First-principles data

Formula & System & Functional & Remark & Result \\
\hline
α-cristobalite SiO2(101) with 4.9 single silanols per nm² & etch step F2(g) → F (near the surface, with no covalent bond to it) + F (on the site's own Si), with none of the surface's bonds parted, where F isn't free, but shares its unpaired electron with O, 2.1 Å away (the first reaction of F2 near the Si-O back bond of (*O)3SiF), 1.63 nm² cell & HSE06-D3(BJ)//r2SCAN+rVV10 with a CCSD(T) cluster correction & not checked against measurements & energy of adsorption before the reaction step (negative if bound) -0.12 eV \\
hydrogen-terminated Si(111) surface & reaction Cl(g) + H* → HCl(g) (abstraction by a radical) at a surface Si atom, 1.15 nm² cell & RPBE//r2SCAN+rVV10 & not checked against measurements; other bonds change too; the surface has already gained unpaired spins & energy change on reactant adsorption (adsorbed minus separated) -1.19 eV \\